First-principles data

compound, symmetry, theory, energy of formation [eV per atom]
Ge1 Hf1 Si3 Zr3, "Pm, No. 6", r2SCAN meta-GGA, -0.9